First-principles data

formula & symmetry & theory & result \\
\hline
K$_3$La$_3$HfTe$_8$ & R$\bar{3}$m, No. 166 & r²SCAN+rVV10 & per-atom electron population of the occupied Te(5s) states 1.7; occupied Te 5s band center relative to the valence band maximum -9.91 eV; per-atom electron population of the occupied Te(5p) states 4.7; occupied Te 5p band center relative to the valence band maximum -1.50 eV \\
VRhPtZn & P4mm, No. 99 & DFT (r2SCAN) & per-atom electron population of the occupied V(3d) states 3.8; band center ε_3d − E$_F$ of occupied V states -2.35 eV; per-atom electron population of the occupied Rh(4d) states 8.4; band center ε_4d − E$_F$ of occupied Rh states -2.98 eV; per-atom electron population of the occupied Pt(5d) states 9.1; band center ε_5d − E$_F$ of occupied Pt states -3.96 eV \\
LuRhPo & F$\bar{4}$3m, No. 216 & DFT (r2SCAN) & per-atom electron population of the occupied Po(6p) states 4.1; band center ε_6p − E$_F$ of occupied Po states -4.46 eV \\
C$_7$H$_3$N$_4$I & P2$_1$, No. 4 & r²SCAN+rVV10 & per-atom electron population of the occupied C(2p) states 2.5; occupied C 2p band center relative to the valence band maximum -5.19 eV; per-atom electron population of the occupied H(1s) states 0.6; occupied H 1s band center relative to the valence band maximum -5.99 eV; per-atom electron population of the occupied N(2p) states 3.0; occupied N 2p band center relative to the valence band maximum -4.38 eV \\
MoPd$_6$Cu & P4/mmm, No. 123 & DFT (r2SCAN) & per-atom electron population of the occupied Mo(4d) states 5.0; band center ε_4d − E$_F$ of occupied Mo states -3.13 eV; per-atom electron population of the occupied Pd(4d) states 9.3; band center ε_4d − E$_F$ of occupied Pd states -3.04 eV; per-atom electron population of the occupied Cu(3d) states 9.8; band center ε_3d − E$_F$ of occupied Cu states -1.92 eV \\
Ca$_2$Al(OH)$_6$I·2H$_2$O & P1, No. 1 & r²SCAN+rVV10 & per-atom electron population of the occupied I(5p) states 5.6; occupied I 5p band center relative to the valence band maximum -0.24 eV \\
C$_{36}$H$_{30}$Cl$_6$Te$_3$ & R$\bar{3}$, No. 148 & r²SCAN+rVV10 & per-atom electron population of the occupied Cl(3p) states 5.5; occupied Cl 3p band center relative to the valence band maximum -1.64 eV \\
CsAcSnS3 & P21/m & r²SCAN+rVV10 & per-atom electron population of the occupied Cs(5p) states 6.0; occupied Cs 5p band center relative to the valence band maximum -8.41 eV; per-atom electron population of the occupied Ac(6d) states 1.7; per-atom electron population of the occupied Ac(5f) states 0.5; occupied Ac 5f band center relative to the valence band maximum -2.54 eV; per-atom electron population of the occupied Sn(5s) states 1.6 \\
Ag$_2$CeIn & Fm$\bar{3}$m & DFT (r2SCAN) & per-atom electron population of the occupied Ce(5d) states 2.5; band center ε_5d − E$_F$ of occupied Ce states -2.16 eV; per-atom electron population of the occupied Ce(4f) states 1.1; band center ε_4f − E$_F$ of occupied Ce states -0.34 eV; per-atom electron population of the occupied Ag(4d) states 9.7; band center ε_4d − E$_F$ of occupied Ag states -4.94 eV \\
Na$_4$PaNp$_3$N$_8$ & R$\bar{3}$m, No. 166 & DFT (r2SCAN) & per-atom electron population of the occupied Pa(6d) states 1.9; band center ε_6d − E$_F$ of occupied Pa states -3.79 eV; per-atom electron population of the occupied Pa(5f) states 1.5; band center ε_5f − E$_F$ of occupied Pa states -2.53 eV; per-atom electron population of the occupied Np(6d) states 1.8; band center ε_6d − E$_F$ of occupied Np states -3.70 eV \\
Au$_9$Sn & C2/m, No. 12 & DFT (r2SCAN) & per-atom electron population of the occupied Au(5d) states 9.8; band center ε_5d − E$_F$ of occupied Au states -4.40 eV; per-atom electron population of the occupied Sn(5s) states 1.7; band center ε_5s − E$_F$ of occupied Sn states -7.31 eV; per-atom electron population of the occupied Sn(5p) states 2.8; band center ε_5p − E$_F$ of occupied Sn states -4.40 eV \\
LaCoRh$_2$B & P4/mmm, No. 123 & DFT (r2SCAN) & per-atom electron population of the occupied Rh(4d) states 8.2; band center ε_4d − E$_F$ of occupied Rh states -2.82 eV; per-atom electron population of the occupied B(2p) states 2.5; band center ε_2p − E$_F$ of occupied B states -4.28 eV \\
HfZrFe & C2/m, No. 12 & DFT (r2SCAN) & per-atom electron population of the occupied Hf(5d) states 3.0; band center ε_5d − E$_F$ of occupied Hf states -1.86 eV; per-atom electron population of the occupied Zr(4d) states 3.2; band center ε_4d − E$_F$ of occupied Zr states -1.70 eV; per-atom electron population of the occupied Fe(3d) states 6.9; band center ε_3d − E$_F$ of occupied Fe states -1.90 eV \\
Er$_2$Au$_2$Sn & P4$_2$/mnm, No. 136 & DFT (r2SCAN) & per-atom electron population of the occupied Er(5d) states 2.2; band center ε_5d − E$_F$ of occupied Er states -2.97 eV; per-atom electron population of the occupied Au(5d) states 9.5; band center ε_5d − E$_F$ of occupied Au states -5.42 eV; per-atom electron population of the occupied Sn(5s) states 1.5; band center ε_5s − E$_F$ of occupied Sn states -7.57 eV \\
Ca2Pt2In & Immm & DFT (r2SCAN) & per-atom electron population of the occupied Pt(5d) states 9.3; band center ε_5d − E$_F$ of occupied Pt states -3.20 eV; per-atom electron population of the occupied In(5s) states 1.5; band center ε_5s − E$_F$ of occupied In states -5.93 eV; per-atom electron population of the occupied In(5p) states 2.6; band center ε_5p − E$_F$ of occupied In states -2.83 eV \\
Zr$_2$Co$_3$Ni$_4$ & Fmmm, No. 69 & DFT (r2SCAN) & per-atom electron population of the occupied Zr(4d) states 3.2; band center ε_4d − E$_F$ of occupied Zr states -2.65 eV; per-atom electron population of the occupied Co(3d) states 7.8; band center ε_3d − E$_F$ of occupied Co states -2.64 eV; per-atom electron population of the occupied Ni(3d) states 8.8; band center ε_3d − E$_F$ of occupied Ni states -1.85 eV \\
Ca$_4$Co$_2$NiC$_5$ & C2/m, No. 12 & DFT (r2SCAN) & per-atom electron population of the occupied Co(3d) states 7.9; band center ε_3d − E$_F$ of occupied Co states -1.46 eV; per-atom electron population of the occupied Ni(3d) states 8.7; band center ε_3d − E$_F$ of occupied Ni states -1.81 eV; per-atom electron population of the occupied C(2p) states 3.5; band center ε_2p − E$_F$ of occupied C states -4.40 eV \\
Cu$_4$CdZnSn$_2$S$_8$ & P$\bar{4}$2m, No. 111 & DFT (r2SCAN) & per-atom electron population of the occupied Sn(5s) states 1.2; occupied Sn 5s band center relative to the valence band maximum -9.18 eV; per-atom electron population of the occupied Sn(5p) states 2.0; per-atom electron population of the occupied S(3p) states 4.9; occupied S 3p band center relative to the valence band maximum -4.09 eV \\
Ti2Pt2GeSi & Pm & DFT (r2SCAN) & per-atom electron population of the occupied Ti(3d) states 2.8; occupied Ti 3d band center relative to the valence band maximum -1.91 eV; per-atom electron population of the occupied Pt(5d) states 8.8; occupied Pt 5d band center relative to the valence band maximum -4.30 eV; per-atom electron population of the occupied Ge(4s) states 1.5; occupied Ge 4s band center relative to the valence band maximum -8.74 eV \\
Fe$_2$NiPt & Pmmm, No. 47 & DFT (r2SCAN) & per-atom electron population of the occupied Fe(3d) states 6.6; band center ε_3d − E$_F$ of occupied Fe states -3.13 eV; per-atom electron population of the occupied Ni(3d) states 8.8; band center ε_3d − E$_F$ of occupied Ni states -2.26 eV; per-atom electron population of the occupied Pt(5d) states 9.1; band center ε_5d − E$_F$ of occupied Pt states -3.94 eV \\
CuNiF$_2$ & R$\bar{3}$m, No. 166 & r²SCAN+U+rVV10 & per-atom electron population of the occupied Cu(3d) states 9.9; band center ε_3d − E$_F$ of occupied Cu states -1.41 eV; per-atom electron population of the occupied Ni(3d) states 8.2; band center ε_3d − E$_F$ of occupied Ni states -6.16 eV; per-atom electron population of the occupied F(2p) states 5.7; band center ε_2p − E$_F$ of occupied F states -8.05 eV \\
U2Mn2C3 & C2/m & DFT (r2SCAN) & per-atom electron population of the occupied U(6d) states 2.7; per-atom electron population of the occupied U(5f) states 2.9; band center ε_5f − E$_F$ of occupied U states -1.23 eV; per-atom electron population of the occupied Mn(3d) states 5.6; band center ε_3d − E$_F$ of occupied Mn states -2.87 eV; per-atom electron population of the occupied C(2p) states 3.0 \\
CuSc$_6$Se$_3$S$_2$ & C2/m, No. 12 & DFT (r2SCAN) & per-atom electron population of the occupied S(3p) states 4.8; band center ε_3p − E$_F$ of occupied S states -5.37 eV \\
K$_3$BiPu$_2$S$_6$ & C2/m, No. 12 & r²SCAN+rVV10 & per-atom electron population of the occupied Pu(5f) states 5.3; occupied Pu 5f band center relative to the valence band maximum -0.59 eV; per-atom electron population of the occupied S(3p) states 4.8; occupied S 3p band center relative to the valence band maximum -2.78 eV \\